Computed values

Calculations on an H atom (neighbours Zn at 1.63 Å (which has 3 O), Zn at 1.68 Å (4 O); nearest O at 2.56 and 2.79 Å) at an O vacancy holding one H (charge 0; as H on metal; the missing O was bonded to 2 In and 2 Zn; nearest metals Zn at 1.7 Å, Zn at 1.8 Å, Ga at 2.7 Å, In at 2.7 Å and Ga at 3.3 Å) in a-InGaZnO₄ (cooling rate 270 K/ps) with HSE06 on r2SCAN geometries (remark: not checked against measurements; a learned potential made the glass; it may ionize in a larger cell; this form is never the stable one in HSE06) yield a ¹H isotropic hyperfine coupling constant of 7.3 MHz, a ¹H A-tensor principal value (smallest by absolute value) of 6.4 MHz, a principal hyperfine parameter Aii of ¹H (second largest in magnitude) of 6.6 MHz and a principal ¹H hyperfine coupling constant of greatest magnitude of 8.9 MHz.